Computed values

In2GaAlN4 in Pm by HSE06 (remark: doubtful: it includes the strain energy of another functional's geometry) => energy of mixing from Ga3AlN4 and In3AlN4 in the Pm structure -1.457 meV/atom